At the r²SCAN+rVV10 level, Zn-Si co-doped wurtzite GaN with 16.7% Zn and 16.7% Si on the cation sites (fully relaxed Ga32Zn8Si8N48 supercell, one special quasi-random structure) shows an average Born dynamical charge of Ga transverse to the c axis of 2.66 e, a mean Born dynamical charge of Ga along [0001] or [001] (c axis) of 2.79 e, an average Born dynamical charge of Zn transverse to the c axis of 1.88 e, a mean Born dynamical charge of Zn along [0001] or [001] (c axis) of 2.00 e, an average Born dynamical charge of Si transverse to the c axis of 3.18 e and a mean Born dynamical charge of Si along [0001] or [001] (c axis) of 3.27 e.
According to r²SCAN+rVV10, wurtzite GaN with Sr on 4.17% of the cation sites and Si on 4.17% of the cation sites (stress-free, one quasi-random Ga44Sr2Si2N48 cell) has an average Born dynamical charge of Ga transverse to the c axis of 2.65 e, a mean Born dynamical charge of Ga along [0001] or [001] (c axis) of 2.78 e, an average Born dynamical charge of Sr transverse to the c axis of 2.31 e, a mean Born dynamical charge of Sr along [0001] or [001] (c axis) of 2.41 e, an average Born dynamical charge of Si transverse to the c axis of 3.15 e and a mean Born dynamical charge of Si along [0001] or [001] (c axis) of 3.21 e.
At the r²SCAN+rVV10 level, t-ZrO2:Ga (P42/nmc) with 12.5% Ga on the cation sublattice and 3.12% charge-compensating V_O on the O sublattice (in-plane cell vectors of the polar phase's (001) plane scaled by -2% biaxial strain, own orientation of lowest energy, one special quasi-random Zr28Ga4O62 cell) (remark: the tetragonal cell is distorted, and is tetragonal only on average) shows a mean BEC of Ga of 3.36 e, a mean BEC of Zr of 5.33 e and a mean BEC of O of -2.62 e.
At the r²SCAN+rVV10 level, Mg-Ti co-doped wurtzite GaN with 12.5% Mg and 12.5% Ti on the cation sites (fully relaxed Ga36Mg6Ti6N48 supercell, one special quasi-random structure) shows an average Born dynamical charge of Ga transverse to the c axis of 2.70 e, a mean Born dynamical charge of Ga along [0001] or [001] (c axis) of 2.82 e, an average Born dynamical charge of Ti transverse to the c axis of 3.47 e, a mean Born dynamical charge of Ti along [0001] or [001] (c axis) of 3.81 e, an average Born dynamical charge of Mg transverse to the c axis of 1.89 e and a mean Born dynamical charge of Mg along [0001] or [001] (c axis) of 2.10 e.
At the r²SCAN+rVV10 level, wurtzite GaN containing 25 at.% scandium relative to total cations ((0001) film, biaxial strain ε = +3%, one quasi-random cation arrangement in a Ga36Sc12N48 cell) shows an average Born dynamical charge of Ga transverse to the c axis of 2.73 e, a mean Born dynamical charge of Ga along [0001] or [001] (c axis) of 2.82 e, an average Born dynamical charge of Sc transverse to the c axis of 2.98 e, a mean Born dynamical charge of Sc along [0001] or [001] (c axis) of 3.46 e, an average Born dynamical charge of N transverse to the c axis of -2.80 e and a mean Born dynamical charge of N along [0001] or [001] (c axis) of -2.98 e.
At the r²SCAN+rVV10 level, polar orthorhombic (Pca21) ZrO2 with Ga on 6.25% of the cation sites and Nb on 6.25% of the cation sites (stress-free, one quasi-random Zr28Ga2Nb2O64 cell) shows a mean BEC of Ga of 3.64 e, a mean BEC of Zr of 5.38 e, a mean BEC of Nb of 6.23 e and a mean BEC of O of -2.66 e.
At the r²SCAN+rVV10 level, wurtzite GaN with Mg on 25% of the cation sites and Zr on 25% of the cation sites (stress-free, one quasi-random Ga24Mg12Zr12N48 cell) shows an average Born dynamical charge of Ga transverse to the c axis of 2.74 e, a mean Born dynamical charge of Ga along [0001] or [001] (c axis) of 2.82 e, an average Born dynamical charge of Mg transverse to the c axis of 1.91 e, a mean Born dynamical charge of Mg along [0001] or [001] (c axis) of 2.04 e, an average Born dynamical charge of Zr transverse to the c axis of 3.82 e and a mean Born dynamical charge of Zr along [0001] or [001] (c axis) of 4.30 e.
At the r²SCAN+rVV10 level, Mg-Ti co-doped wurtzite GaN with 16.7% Mg and 16.7% Ti on the cation sites ((0001) film, biaxial strain ε = -2%, one quasi-random cation arrangement in a Ga32Mg8Ti8N48 cell) shows an average Born dynamical charge of Ga transverse to the c axis of 2.70 e, a mean Born dynamical charge of Ga along [0001] or [001] (c axis) of 2.83 e, an average Born dynamical charge of Mg transverse to the c axis of 1.90 e, a mean Born dynamical charge of Mg along [0001] or [001] (c axis) of 2.06 e, an average Born dynamical charge of Ti transverse to the c axis of 3.54 e and a mean Born dynamical charge of Ti along [0001] or [001] (c axis) of 3.71 e.
According to r²SCAN+rVV10, Pca2₁ Hf0.5Zr0.5O2 with Ga on 6.25% and Ta on 6.25% of the cation sites (fully relaxed Hf14Zr14Ga2Ta2O64 supercell, one special quasi-random structure) has a mean BEC of Ga of 3.62 e, a mean BEC of Hf of 5.25 e, a mean BEC of Zr of 5.32 e, a mean BEC of Ta of 6.21 e and a mean BEC of O of -2.62 e.
At the r²SCAN+rVV10 level, wurtzite GaN containing 33.3 at.% lanthanum relative to total cations ((0001) film, biaxial strain ε = -1%, one quasi-random cation arrangement in a Ga32La16N48 cell) shows an average Born dynamical charge of Ga transverse to the c axis of 2.71 e, a mean Born dynamical charge of Ga along [0001] or [001] (c axis) of 2.83 e, an average Born dynamical charge of La transverse to the c axis of 3.92 e, a mean Born dynamical charge of La along [0001] or [001] (c axis) of 4.03 e, an average Born dynamical charge of N transverse to the c axis of -3.11 e and a mean Born dynamical charge of N along [0001] or [001] (c axis) of -3.23 e.
At the r²SCAN+rVV10 level, tetragonal (P42/nmc) Hf0.5Zr0.5O2 with Ga on 6.25% of the cation sites and compensating vacancies on 1.56% of the O sites (clamped to the polar phase's (111) plane at +2% biaxial strain, in its own lowest orientation, one quasi-random Hf15Zr15Ga2O63 cell) (remark: the tetragonal cell is distorted, and is tetragonal only on average) shows a mean BEC of Ga of 3.28 e, a mean BEC of Hf of 5.18 e, a mean BEC of Zr of 5.33 e and a mean BEC of O of -2.61 e.
At the r²SCAN+rVV10 level, wurtzite GaN containing 45.8 at.% scandium relative to total cations (fully relaxed Ga26Sc22N48 supercell, one special quasi-random structure) shows an average Born dynamical charge of Ga transverse to the c axis of 2.75 e, a mean Born dynamical charge of Ga along [0001] or [001] (c axis) of 2.85 e, an average Born dynamical charge of Sc transverse to the c axis of 3.05 e, a mean Born dynamical charge of Sc along [0001] or [001] (c axis) of 3.29 e, an average Born dynamical charge of N transverse to the c axis of -2.89 e and a mean Born dynamical charge of N along [0001] or [001] (c axis) of -3.05 e.
According to r²SCAN+rVV10, Ga-substituted polar orthorhombic Hf0.5Zr0.5O2 with Ga on 12.5% of cation sites and 3.12% of the O sites vacant to compensate it ((001) film, biaxial strain ε = 0%, one quasi-random cation arrangement in a Hf14Zr14Ga4O62 cell) has a mean BEC of Ga of 3.44 e, a mean BEC of Hf of 5.16 e, a mean BEC of Zr of 5.25 e and a mean BEC of O of -2.57 e.
At the r²SCAN+rVV10 level, Zn-Zr co-doped wurtzite GaN with 12.5% Zn and 12.5% Zr on the cation sites (fully relaxed Ga36Zn6Zr6N48 supercell, one special quasi-random structure) shows an average Born dynamical charge of Ga transverse to the c axis of 2.70 e, a mean Born dynamical charge of Ga along [0001] or [001] (c axis) of 2.82 e, an average Born dynamical charge of Zr transverse to the c axis of 3.85 e, a mean Born dynamical charge of Zr along [0001] or [001] (c axis) of 4.40 e, an average Born dynamical charge of Zn transverse to the c axis of 1.92 e and a mean Born dynamical charge of Zn along [0001] or [001] (c axis) of 2.04 e.
At the r²SCAN+rVV10 level, Mg-Hf co-doped wurtzite GaN with 12.5% Mg and 12.5% Hf on the cation sites (fully relaxed Ga36Mg6Hf6N48 supercell, one special quasi-random structure) shows an average Born dynamical charge of Ga transverse to the c axis of 2.68 e, a mean Born dynamical charge of Ga along [0001] or [001] (c axis) of 2.80 e, an average Born dynamical charge of Hf transverse to the c axis of 3.45 e, a mean Born dynamical charge of Hf along [0001] or [001] (c axis) of 3.99 e, an average Born dynamical charge of Mg transverse to the c axis of 1.87 e and a mean Born dynamical charge of Mg along [0001] or [001] (c axis) of 2.04 e.
At the r²SCAN+rVV10 level, wurtzite GaN with Zn on 4.17% of the cation sites and Ta on 2.08% of the cation sites (stress-free, one quasi-random Ga45Zn2TaN48 cell) shows an average Born dynamical charge of Ga transverse to the c axis of 2.65 e, a mean Born dynamical charge of Ga along [0001] or [001] (c axis) of 2.79 e, an average Born dynamical charge of Zn transverse to the c axis of 1.89 e, a mean Born dynamical charge of Zn along [0001] or [001] (c axis) of 2.01 e, an average Born dynamical charge of Ta transverse to the c axis of 3.63 e and a mean Born dynamical charge of Ta along [0001] or [001] (c axis) of 4.28 e.